crystal  case  theory  remark  result
reaction in which Br2 in water oxidizes the gallium–antimony bond of the GaSb model cluster Ga(OH)2(H2O)-SbH2  3 further explicit waters, etchant at 1 mol/L, multistep oxidation  r2SCAN-D4/SMD//B3LYP-D4  this method missed its lab check; in ωB97M-V/SMD it lies below a neighboring minimum, so is no barrier from that side; includes the metal's uptake of water; the metal may hold too few waters  ΔG(separated reactants → Ga-Sb cleavage TS3) at 25 °C -209.7 kJ/mol
the aqueous oxidation of the Si-Si bond of Si(SiH3)F2-SiH3 (a cluster model of silicon) by H2O2  1 further explicit water, etchant at 1 mol/L, multistep oxidation  r2SCAN-D4/SMD//B3LYP-D4  this method missed its lab check; a structure keeps a stray imaginary mode  TS3 Gibbs energy relative to the separated reactants at 25 °C (Si-O formation, Si-Si rupture, O-O rupture, H transfer) 48.5 kJ/mol
Si–O bond cleavage in Si(OH)2F-OSiH3 (a cluster model of SiO2) by HF in aqueous solution  4 further explicit waters, etchant at 1 mol/L, associative path  ωB97M-V/SMD//B3LYP-D4  this method missed its lab check; in ωB97M-V/SMD it lies below a neighboring minimum, so is no barrier from that side  ΔG(separated reactants → Si-O cleavage TS3) at 25 °C 34.4 kJ/mol
the aqueous cleavage of the Si-Si bond of Si(OH)F-Si on an edge of a ten-atom cage cut from silicon and capped with H, as on a (100) face (a cluster model of silicon) by HF with H3O⁺  3 further explicit waters, etchant at 1 mol/L, its parts already together, associative path  r2SCAN-D4/SMD//B3LYP-D4  this method missed its lab check; in ωB97M-V/SMD it lies below a neighboring minimum, so is no barrier from that side  relative free energy of TS3 (2 H transfers, 25 °C, isolated reactants = 0) 63.6 kJ/mol
WO2(OH)-NHWO2OH + H3PO4 reaction in water (W–N cleavage, cluster model of an oxidized W nitride surface)  3 further explicit waters, etchant at 1 mol/L, a path on which the metal first binds the new group  ωB97M-V/C-PCM//B3LYP-D4  this method missed its lab check; the vibrations don't confirm a saddle; includes the metal's uptake of water; the metal may hold too few waters; forms with a further bridge, which can be much lower, were left out  ΔG(separated reactants → W-N cleavage TS3) at 25 °C -61.7 kJ/mol
HF2⁻-induced splitting of Sc(OH)F(H2O)-OSc(OH)2(H2O) (Sc2O3 model cluster) at its Sc–O bond under aqueous conditions  3 further explicit waters, etchant at 1 mol/L, a path on which the metal first binds the new group  ωB97M-V/C-PCM//B3LYP-D4  this method missed its lab check; in ωB97M-V/SMD it lies below a neighboring minimum, so is no barrier from that side; includes the metal's uptake of water; the metal may hold too few waters; forms with a further bridge, which can be much lower, were left out  relative free energy of TS3 (2 H transfers, 25 °C, isolated reactants = 0) -141.3 kJ/mol